Simulation summary

amorphous multicomponent oxide with In, Ga and Zn cations in a mole ratio of 4:2:3, In atom (bonded to 6 O; 3.59 Å from the defect) at interstitial H (charge -1; as H on metal; nearest metals In at 1.8 Å, In at 2.0 Å, Ga at 2.1 Å, In at 2.6 Å and In at 3.5 Å) by r²SCAN (remark: not checked against measurements; a learned potential made the glass; usually not the lowest form at this charge; without the cell's charged background, about 0.2 eV higher per unit of positive charge; with the core hole its sign may differ) -> initial-state In 1s binding-energy shift (relative to its element's mean in the defect-free film) 0.14 eV, initial-state In 1s binding-energy shift (relative to the same atom without the defect) -0.06 eV
intermediate in the aqueous cleavage of the Si-O bond of Si(OSiH3)2(CH3)-OSiH3 (a cluster model of a low-k organosilicate) by F⁻, 3 further explicit waters, etchant at 1 mol/L, associative path; at this point: adduct by B3LYP-D4/C-PCM -> Si-O distance (bond to the leaving group) 1.815 Å, Si-F distance (new bond) 1.760 Å, angle between the new bond and the bond to the leaving group 175 degrees
O2* → 2 O* on C2H5-precovered Ru(0001) (5.9 C2H5/nm²), 1.02 nm² of surface per periodic cell by harmonic transition-state theory on rev-vdW-DF2 (remark: this method missed its lab check on clean surfaces' barriers; an adsorbed state may be short-lived; no saddle was found on the path) -> log10 of the forward rate constant in s⁻¹ (200 °C) 12.7, log10 of the forward rate constant in s⁻¹ (300 °C) 12.8, log10 of the forward rate constant in s⁻¹ (400 °C) 12.9
interstitial H in amorphous In-Ga oxide (In:Ga = 1:2), charge +1, as a hydroxyl whose O is bonded to Ga at 1.91 Å, In at 2.29 Å, In at 2.33 Å, with the next O 1.8 Å from H by r²SCAN (remark: a learned potential made the glass; this method's wavenumbers just missed their lab check) -> harmonic O-H stretch wavenumber 3226 cm-1, O-H bond length 0.991 Å, Bader charge of H 0.61 e